Relaxed structures from a DFT study of Si on Al's site at the perfect basal screw dislocation in AlN (P63mc)

They can include metastable forms and reference structures, such as a clean host or a free molecule. Learned potentials proposed many of the starting structures, and made any amorphous part.

The defect in the perfect supercell (Al287N288Si), relaxed in r2SCAN:
576
Lattice="16.144 -14.9349 0 16.144 14.9349 0 0 0 12.4276" pbc="T T T"
N 17.938 -13.165 0
Al 14.345 -12.458 0
N 14.353 -10.565 0
N 19.719 -10.582 0
Al 12.556 -9.971 0
Al 17.938 -9.961 0
N 12.56 -8.074 0
N 17.938 -8.072 0
N 23.316 -8.074 0
Al 8.972 -7.485 0
Al 14.352 -7.483 0
Al 19.732 -7.477 0
N 8.971 -5.584 0
N 14.353 -5.584 0
N 19.731 -5.581 0
N 25.11 -5.584 0
Al 7.179 -4.998 0
Al 12.559 -4.994 0
Al 17.938 -4.989 0
Al 23.317 -4.994 0
N 7.175 -3.096 0
N 12.557 -3.094 0
N 17.938 -3.091 0
N 23.318 -3.094 0
N 28.701 -3.096 0
Al 3.574 -2.532 0
Al 8.971 -2.508 0
Al 14.351 -2.503 0
Al 19.732 -2.502 0
Al 25.111 -2.506 0
N 3.476 -0.579 0
N 8.963 -0.607 0
N 14.35 -0.603 0
N 19.732 -0.602 0
N 25.115 -0.606 0
N 30.496 -0.61 0
Si 1.794 -0.012 0
Al 7.174 -0.016 0
Al 12.556 -0.015 0
Al 17.938 -0.013 0
Al 23.32 -0.015 0
Al 28.694 -0.018 0
N 7.171 1.882 0
N 12.555 1.884 0
N 17.938 1.887 0
N 23.321 1.884 0
N 28.703 1.88 0
Al 3.603 2.465 0
Al 8.969 2.473 0
Al 14.349 2.474 0
Al 19.732 2.475 0
Al 25.114 2.473 0
N 8.965 4.372 0
N 14.348 4.375 0
N 19.732 4.376 0
N 25.115 4.373 0
Al 7.173 4.963 0
Al 12.554 4.962 0
Al 17.938 4.962 0
Al 23.321 4.962 0
N 12.555 6.863 0
N 17.938 6.866 0
N 23.321 6.863 0
Al 19.735 7.446 0
Al 8.967 7.451 0
Al 14.348 7.45 0
N 14.35 9.355 0
N 19.734 9.351 0
Al 12.552 9.937 0
Al 17.938 9.916 0
N 17.938 11.82 0
Al 14.345 12.423 0
N 17.048 -10.582 1.543
N 4.479 -3.086 1.547
N 0.953 -0.579 1.458
N 6.257 -0.608 1.543
Al 31.382 -0.012 1.54
Al 17.047 12.403 1.541
N 15.252 -13.058 1.55
Al 17.034 -12.47 1.567
N 11.663 -10.564 1.553
Al 15.249 -9.973 1.552
Al 20.626 -9.973 1.554
N 9.869 -8.073 1.553
N 15.252 -8.077 1.553
N 20.625 -8.077 1.551
Al 11.662 -7.483 1.554
Al 17.041 -7.477 1.554
Al 22.42 -7.483 1.553
N 6.278 -5.582 1.554
N 11.662 -5.584 1.553
N 17.042 -5.581 1.553
N 22.42 -5.584 1.553
Al 9.868 -4.995 1.553
Al 15.248 -4.991 1.553
Al 20.628 -4.991 1.554
Al 26.007 -4.996 1.554
N 9.866 -3.095 1.553
N 15.248 -3.092 1.553
N 20.628 -3.092 1.553
N 26.009 -3.095 1.553
Al 6.28 -2.511 1.551
Al 11.661 -2.505 1.553
Al 17.041 -2.501 1.554
Al 22.422 -2.503 1.554
Al 27.801 -2.508 1.554
N 11.658 -0.605 1.553
N 17.041 -0.602 1.554
N 22.423 -0.604 1.554
N 27.807 -0.608 1.554
Al 4.476 -0.012 1.568
Al 9.865 -0.017 1.553
Al 15.247 -0.014 1.554
Al 20.629 -0.014 1.554
Al 26.009 -0.017 1.554
N 4.478 1.877 1.552
N 9.863 1.883 1.553
N 15.246 1.886 1.553
N 20.629 1.886 1.553
N 26.012 1.882 1.553
Al 6.281 2.473 1.554
Al 11.659 2.473 1.553
Al 17.041 2.475 1.554
Al 22.423 2.474 1.554
Al 27.803 2.472 1.554
N 6.272 4.369 1.552
N 11.657 4.373 1.553
N 17.04 4.376 1.554
N 22.424 4.374 1.554
Al 9.864 4.962 1.554
Al 15.245 4.962 1.554
Al 20.63 4.962 1.554
Al 26.011 4.962 1.554
N 9.863 6.861 1.553
N 15.245 6.864 1.553
N 20.63 6.864 1.554
Al 11.657 7.45 1.554
Al 17.039 7.446 1.555
Al 22.425 7.45 1.554
N 11.658 9.351 1.554
N 17.039 9.351 1.555
Al 15.245 9.937 1.554
Al 20.631 9.936 1.553
N 15.255 11.848 1.552
N 17.939 -13.059 3.103
Al 14.349 -12.462 3.109
N 14.355 -10.566 3.105
N 19.731 -10.566 3.107
Al 12.558 -9.972 3.106
Al 17.939 -9.973 3.106
N 12.56 -8.074 3.106
N 17.936 -8.077 3.104
N 23.316 -8.074 3.106
Al 8.972 -7.485 3.107
Al 14.352 -7.483 3.107
Al 19.731 -7.482 3.106
N 8.971 -5.584 3.107
N 14.352 -5.584 3.106
N 19.731 -5.584 3.106
N 25.111 -5.584 3.107
Al 7.178 -4.997 3.107
Al 12.559 -4.994 3.107
Al 17.938 -4.99 3.107
Al 23.317 -4.994 3.107
N 7.173 -3.094 3.104
N 12.557 -3.094 3.107
N 17.938 -3.092 3.107
N 23.318 -3.094 3.107
N 28.703 -3.094 3.105
Al 3.59 -2.512 3.11
Al 8.97 -2.507 3.106
Al 14.351 -2.503 3.107
Al 19.732 -2.502 3.107
Al 25.112 -2.506 3.107
N 3.586 -0.61 3.106
N 8.962 -0.607 3.104
N 14.349 -0.604 3.107
N 19.732 -0.603 3.107
N 25.115 -0.606 3.107
N 30.514 -0.608 3.096
Al 1.81 -0.013 3.11
Al 7.171 -0.02 3.104
Al 12.556 -0.015 3.107
Al 17.938 -0.013 3.107
Al 23.32 -0.016 3.107
Al 28.705 -0.019 3.104
N 7.17 1.879 3.105
N 12.555 1.884 3.107
N 17.938 1.887 3.107
N 23.321 1.884 3.107
N 28.705 1.879 3.105
Al 3.59 2.477 3.111
Al 8.968 2.472 3.106
Al 14.349 2.474 3.107
Al 19.732 2.474 3.107
Al 25.114 2.473 3.107
N 8.965 4.371 3.106
N 14.348 4.374 3.107
N 19.732 4.375 3.107
N 25.116 4.372 3.107
Al 7.173 4.962 3.107
Al 12.554 4.962 3.107
Al 17.938 4.962 3.108
Al 23.321 4.962 3.107
N 12.555 6.862 3.107
N 17.938 6.864 3.107
N 23.322 6.863 3.107
Al 14.348 7.45 3.107
Al 8.966 7.451 3.107
Al 19.733 7.45 3.107
N 14.349 9.353 3.106
N 19.731 9.355 3.106
Al 12.553 9.938 3.107
Al 17.937 9.936 3.107
N 17.935 11.849 3.1
Al 14.351 12.424 3.108
N 0.899 -0.609 4.644
N 15.249 -13.054 4.659
Al 17.04 -12.462 4.663
N 11.664 -10.564 4.66
N 17.043 -10.567 4.658
Al 15.248 -9.972 4.66
Al 20.629 -9.971 4.662
N 9.869 -8.074 4.66
N 15.249 -8.074 4.66
N 20.626 -8.074 4.66
Al 11.662 -7.483 4.66
Al 17.041 -7.482 4.66
Al 22.421 -7.482 4.66
N 6.28 -5.584 4.66
N 11.662 -5.584 4.66
N 17.042 -5.584 4.66
N 22.421 -5.584 4.66
Al 9.868 -4.995 4.66
Al 15.248 -4.992 4.66
Al 20.628 -4.993 4.66
Al 26.007 -4.996 4.66
N 4.484 -3.097 4.66
N 9.865 -3.095 4.66
N 15.247 -3.093 4.66
N 20.628 -3.093 4.66
N 26.011 -3.095 4.66
Al 6.281 -2.509 4.661
Al 11.66 -2.505 4.66
Al 17.041 -2.502 4.66
Al 22.422 -2.504 4.66
Al 27.803 -2.508 4.66
N 6.276 -0.609 4.659
N 11.657 -0.605 4.66
N 17.041 -0.603 4.66
N 22.424 -0.604 4.661
N 27.811 -0.607 4.658
Al 4.487 -0.019 4.665
Al 9.864 -0.018 4.659
Al 15.246 -0.014 4.66
Al 20.629 -0.014 4.661
Al 26.013 -0.017 4.66
Al 31.392 -0.016 4.66
N 4.482 1.879 4.659
N 9.863 1.882 4.66
N 15.246 1.886 4.66
N 20.63 1.886 4.66
N 26.013 1.882 4.66
Al 6.279 2.472 4.661
Al 11.658 2.473 4.66
Al 17.04 2.474 4.66
Al 22.424 2.473 4.66
Al 27.805 2.471 4.66
N 6.276 4.37 4.66
N 11.657 4.372 4.66
N 17.04 4.375 4.66
N 22.424 4.374 4.66
Al 9.863 4.961 4.66
Al 15.246 4.962 4.66
Al 20.63 4.962 4.66
Al 26.012 4.961 4.66
N 9.863 6.861 4.66
N 15.246 6.864 4.66
N 20.63 6.864 4.66
Al 11.657 7.45 4.66
Al 17.04 7.45 4.66
Al 22.425 7.449 4.66
N 11.658 9.351 4.66
N 17.041 9.354 4.66
Al 15.245 9.936 4.661
Al 20.631 9.936 4.661
N 15.247 11.838 4.66
Al 17.038 12.423 4.66
N 17.937 -13.058 6.214
Al 14.35 -12.461 6.214
N 14.354 -10.564 6.214
N 19.731 -10.565 6.214
Al 12.558 -9.973 6.214
Al 17.939 -9.971 6.214
N 12.559 -8.074 6.214
N 17.937 -8.075 6.214
N 23.316 -8.074 6.214
Al 8.972 -7.485 6.214
Al 14.352 -7.482 6.214
Al 19.731 -7.481 6.214
N 8.971 -5.584 6.214
N 14.352 -5.584 6.214
N 19.731 -5.583 6.214
N 25.111 -5.584 6.214
Al 7.179 -4.997 6.214
Al 12.558 -4.994 6.214
Al 17.938 -4.992 6.214
Al 23.318 -4.994 6.214
N 7.175 -3.096 6.214
N 12.556 -3.094 6.214
N 17.938 -3.093 6.214
N 23.319 -3.094 6.214
N 28.701 -3.096 6.214
Al 3.589 -2.511 6.214
Al 8.971 -2.507 6.214
Al 14.35 -2.504 6.214
Al 19.731 -2.503 6.214
Al 25.113 -2.506 6.214
N 3.585 -0.61 6.214
N 8.967 -0.607 6.214
N 14.349 -0.604 6.214
N 19.732 -0.603 6.214
N 25.117 -0.606 6.214
N 30.5 -0.608 6.214
Al 1.794 -0.022 6.214
Al 7.176 -0.019 6.214
Al 12.555 -0.016 6.214
Al 17.938 -0.014 6.214
Al 23.321 -0.016 6.214
Al 28.702 -0.018 6.214
N 7.173 1.88 6.214
N 12.554 1.884 6.214
N 17.938 1.886 6.214
N 23.322 1.884 6.214
N 28.704 1.881 6.214
Al 3.588 2.472 6.214
Al 8.968 2.472 6.214
Al 14.349 2.474 6.214
Al 19.732 2.474 6.214
Al 25.115 2.472 6.214
N 8.966 4.371 6.214
N 14.348 4.375 6.214
N 19.732 4.375 6.214
N 25.116 4.372 6.214
Al 7.174 4.962 6.214
Al 12.554 4.961 6.214
Al 17.938 4.962 6.214
Al 23.322 4.961 6.214
N 12.554 6.862 6.214
N 17.938 6.864 6.214
N 23.322 6.862 6.214
Al 14.348 7.449 6.214
Al 19.732 7.449 6.214
Al 8.967 7.451 6.214
N 14.349 9.35 6.214
N 19.732 9.352 6.214
Al 12.554 9.938 6.214
Al 17.938 9.937 6.214
N 17.937 11.842 6.214
Al 14.348 12.425 6.214
N 15.249 -13.054 7.768
Al 17.04 -12.462 7.764
N 11.664 -10.564 7.768
N 17.043 -10.566 7.769
Al 15.248 -9.972 7.767
Al 20.629 -9.971 7.766
N 9.869 -8.074 7.767
N 15.249 -8.074 7.767
N 20.626 -8.074 7.768
Al 11.662 -7.483 7.767
Al 17.041 -7.482 7.767
Al 22.421 -7.482 7.767
N 6.28 -5.584 7.767
N 11.662 -5.584 7.768
N 17.042 -5.584 7.768
N 22.421 -5.584 7.767
Al 9.868 -4.995 7.767
Al 15.248 -4.992 7.767
Al 20.628 -4.993 7.767
Al 26.007 -4.996 7.767
N 4.484 -3.097 7.768
N 9.865 -3.095 7.768
N 15.247 -3.093 7.767
N 20.628 -3.093 7.767
N 26.011 -3.095 7.768
Al 6.281 -2.509 7.767
Al 11.66 -2.505 7.768
Al 17.041 -2.502 7.767
Al 22.422 -2.504 7.767
Al 27.803 -2.508 7.767
N 0.899 -0.609 7.783
N 6.276 -0.609 7.769
N 11.657 -0.605 7.768
N 17.041 -0.603 7.767
N 22.424 -0.604 7.767
N 27.811 -0.607 7.769
Al 4.487 -0.019 7.762
Al 9.864 -0.018 7.768
Al 15.246 -0.014 7.767
Al 20.629 -0.014 7.767
Al 26.013 -0.017 7.768
Al 31.392 -0.016 7.767
N 4.482 1.879 7.768
N 9.863 1.882 7.768
N 15.246 1.886 7.767
N 20.63 1.886 7.767
N 26.013 1.882 7.768
Al 6.279 2.472 7.766
Al 11.658 2.473 7.767
Al 17.04 2.474 7.767
Al 22.424 2.473 7.767
Al 27.805 2.471 7.767
N 6.276 4.37 7.768
N 11.657 4.372 7.768
N 17.04 4.375 7.767
N 22.424 4.374 7.767
Al 9.863 4.961 7.767
Al 15.246 4.962 7.767
Al 20.63 4.962 7.767
Al 26.012 4.961 7.767
N 9.863 6.861 7.767
N 15.246 6.864 7.768
N 20.63 6.864 7.767
Al 11.657 7.45 7.767
Al 17.04 7.45 7.767
Al 22.425 7.449 7.767
N 11.658 9.351 7.768
N 17.041 9.354 7.768
Al 15.245 9.936 7.766
Al 20.631 9.936 7.766
N 15.247 11.838 7.767
Al 17.038 12.423 7.767
N 17.939 -13.059 9.324
Al 14.349 -12.462 9.318
N 14.355 -10.566 9.323
N 19.731 -10.565 9.321
Al 12.558 -9.972 9.321
Al 17.939 -9.973 9.322
N 12.56 -8.074 9.321
N 17.936 -8.077 9.323
N 23.316 -8.074 9.321
Al 8.972 -7.485 9.321
Al 14.352 -7.483 9.321
Al 19.731 -7.482 9.321
N 8.971 -5.584 9.321
N 14.352 -5.584 9.321
N 19.731 -5.584 9.321
N 25.111 -5.584 9.321
Al 7.178 -4.997 9.32
Al 12.558 -4.994 9.321
Al 17.938 -4.99 9.32
Al 23.317 -4.994 9.321
N 7.173 -3.094 9.323
N 12.557 -3.094 9.321
N 17.938 -3.092 9.32
N 23.319 -3.094 9.321
N 28.703 -3.094 9.322
Al 3.59 -2.512 9.317
Al 8.97 -2.507 9.321
Al 14.351 -2.503 9.32
Al 19.732 -2.502 9.32
Al 25.112 -2.506 9.32
N 3.586 -0.61 9.321
N 8.962 -0.607 9.324
N 14.349 -0.604 9.321
N 19.732 -0.603 9.32
N 25.115 -0.606 9.32
N 30.514 -0.608 9.332
Al 1.81 -0.013 9.318
Al 7.171 -0.02 9.323
Al 12.556 -0.015 9.321
Al 17.938 -0.013 9.32
Al 23.32 -0.016 9.32
Al 28.705 -0.019 9.323
N 7.17 1.879 9.322
N 12.555 1.884 9.321
N 17.938 1.887 9.32
N 23.321 1.884 9.32
N 28.705 1.88 9.322
Al 3.59 2.477 9.316
Al 8.968 2.472 9.321
Al 14.349 2.474 9.32
Al 19.732 2.474 9.32
Al 25.114 2.473 9.32
N 8.965 4.371 9.321
N 14.348 4.374 9.321
N 19.732 4.375 9.32
N 25.116 4.372 9.321
Al 7.173 4.962 9.321
Al 12.554 4.962 9.32
Al 17.938 4.962 9.32
Al 23.321 4.962 9.321
N 12.554 6.862 9.321
N 17.938 6.864 9.32
N 23.322 6.863 9.321
Al 14.348 7.45 9.321
Al 19.733 7.45 9.32
Al 8.966 7.451 9.321
N 14.349 9.353 9.322
N 19.732 9.355 9.322
Al 12.553 9.938 9.321
Al 17.938 9.936 9.32
N 17.935 11.849 9.328
Al 14.351 12.424 9.319
N 15.252 -13.058 10.877
Al 17.033 -12.47 10.861
N 11.663 -10.564 10.874
N 17.048 -10.582 10.884
Al 15.249 -9.973 10.876
Al 20.626 -9.973 10.874
N 9.869 -8.073 10.874
N 15.252 -8.077 10.874
N 20.625 -8.077 10.877
Al 11.662 -7.483 10.874
Al 17.041 -7.477 10.873
Al 22.42 -7.483 10.874
N 6.278 -5.582 10.874
N 11.662 -5.584 10.874
N 17.042 -5.581 10.874
N 22.42 -5.584 10.874
Al 9.868 -4.995 10.874
Al 15.248 -4.991 10.874
Al 20.628 -4.991 10.874
Al 26.006 -4.996 10.874
N 4.479 -3.086 10.88
N 9.866 -3.095 10.874
N 15.248 -3.092 10.874
N 20.628 -3.092 10.874
N 26.009 -3.095 10.874
Al 6.28 -2.511 10.876
Al 11.661 -2.505 10.874
Al 17.041 -2.501 10.874
Al 22.422 -2.503 10.874
Al 27.801 -2.508 10.874
N 6.257 -0.608 10.884
N 11.658 -0.605 10.875
N 17.041 -0.602 10.874
N 22.423 -0.604 10.874
N 27.807 -0.608 10.874
Al 4.477 -0.012 10.859
Al 9.865 -0.017 10.875
Al 15.247 -0.014 10.874
Al 20.629 -0.014 10.874
Al 26.009 -0.017 10.874
Al 31.382 -0.012 10.888
N 4.478 1.877 10.875
N 9.863 1.883 10.874
N 15.246 1.886 10.874
N 20.629 1.886 10.874
N 26.012 1.882 10.874
Al 6.281 2.473 10.874
Al 11.659 2.473 10.874
Al 17.041 2.475 10.874
Al 22.423 2.474 10.874
Al 27.803 2.472 10.873
N 6.273 4.369 10.875
N 11.657 4.373 10.874
N 17.04 4.376 10.874
N 22.424 4.374 10.874
Al 9.864 4.962 10.874
Al 15.245 4.962 10.874
Al 20.63 4.962 10.874
Al 26.011 4.962 10.874
N 9.863 6.861 10.874
N 15.245 6.864 10.874
N 20.63 6.864 10.873
Al 11.657 7.45 10.874
Al 17.039 7.446 10.872
Al 22.425 7.45 10.874
N 11.657 9.351 10.874
N 17.039 9.351 10.872
Al 15.246 9.936 10.874
Al 20.631 9.936 10.874
N 15.255 11.848 10.876
Al 17.048 12.402 10.886
N 0.953 -0.58 10.97
